DFT results

1. the gas-phase oxygen transfer Ru(tmm)(CO)2 + N2O → RuO(tmm)(CO)2 + N2, tmm: trimethylenemethane: ωB97M-V//ωB97X-D3(BJ) ratio of the Eckart tunneling-corrected to the uncorrected rate constant at 100 °C (highest TS, singlet pathway) 1.5, ratio of the Eckart tunneling-corrected to the uncorrected rate constant at 200 °C (highest TS, singlet pathway) 1.3, ratio of the Eckart tunneling-corrected to the uncorrected rate constant at 300 °C (highest TS, singlet pathway) 1.2, ratio of the Eckart tunneling-corrected to the uncorrected rate constant at 400 °C (highest TS, singlet pathway) 1.1